{"compound": "amorphous InGaZnO4 of low density (5.53 g/cm³)", "system": "O atom (bonded to 3 In; to 4 In without the defect; 3.29 Å from the defect) at an O vacancy holding two H (charge 0; as two H on metals; the missing O was bonded to 2 In and 2 Zn; nearest metals In at 2.0 Å, Zn at 2.2 Å, In at 2.3 Å, Zn at 2.5 Å and Zn at 3.5 Å)", "method": "HSE06 on r2SCAN geometries", "remark": "such values missed their lab check; a learned potential made the glass", "quadrupole coupling C_Q of ¹⁷O [MHz]": 4.54}
{"compound": "amorphous SiO2 with 4.1 Si-CH3 per nm²", "system": "O atom (bonded to O and Si of the surface) of adsorbed atomic O, coverage 0.69 per nm²", "method": "r2SCAN ΔSCF on r2SCAN+rVV10 geometries", "remark": "its lab check passed, but had no case like this; one small patch, and a learned potential made the glass; at best metastable, as a reacted form is lower; a bond of the surface opens; less sure, as electrons probably drifted into a level that the hole pulls down", "core-level O 1s binding energy (from the vacuum level of the adsorbate-free surface, calibrated to one measured line) [eV]": 538.16, "core-level O 1s binding-energy shift (relative to the substrate's own line) [eV]": 0.82, "final-state (screening) part of the O 1s shift (relative to the substrate's own line) [eV]": -0.36}
{"compound": "silicon-I", "system": "scandium on a lattice site (Sc_Si), charge +1, atom: Si with 3 Si at 2.32 to 2.46 Å and 1 Sc at 2.57 Å, 2.5 Å from the defect", "method": "HSE06 ΔSCF on r2SCAN geometries", "remark": "such values missed their lab check; one k-point can split like atoms by about 0.3 eV; the frozen core may make Si's shifts 10 to 20% too large", "core-level Si 2p binding-energy shift (relative to the perfect crystal) [eV]": -0.39}
{"compound": "a free-standing (001) film of 8 cation layers cut from polar orthorhombic (Pca21) HfO2", "system": "polar axis c, with 2 H2O taken up on each face and 1 × (H⁺ taken off on the positive face and H⁺ added on the negative face) per 26 Å² cell", "method": "PBEsol on r2SCAN+rVV10 geometries", "remark": "not checked against measurements", "surface energy (mean of both faces, relative to the crystal and free H2O at 0 K) [J/m²]": -0.3, "energy relative to the bulk monoclinic (P21/c) phase and free H2O at 0 K [meV per cation]": 0.4, "energy of the crystal that it was cut from relative to the bulk monoclinic (P21/c) phase [meV per cation]": 60.0}
{"compound": "reaction Ru(CH2CHCHCH2)(PhEt)* → Ru(CH2CHCHCH)(PhEt)* + H* on Ru(0001) precovered with 1.3 PhEt per nm²", "system": "1.59 nm² cell, PhEt: ethylbenzene", "method": "harmonic transition-state theory on optB88-vdW//rev-vdW-DF2", "remark": "the same calculation in rev-vdW-DF2 missed its lab check on clean surfaces' barriers; may be too fast, as any rise to the separated fragments isn't counted", "log10 of the forward rate constant in s⁻¹ (200 °C)": 8.9, "log10 of the forward rate constant in s⁻¹ (300 °C)": 9.5, "log10 of the forward rate constant in s⁻¹ (400 °C)": 10.0, "log10 of the reaction probability per collision from the gas (300 °C, if the layer doesn't block it)": 0.0}
{"compound": "Cu3Au-type Cu3Pt", "method": "LAK", "remark": "not checked against measurements", "Fermi surface area summed over both spins [Å⁻²]": 34.8, "mean Fermi velocity [×10⁵ m/s]": 8.60, "density of states at the Fermi level [states/(eV atom)]": 0.382}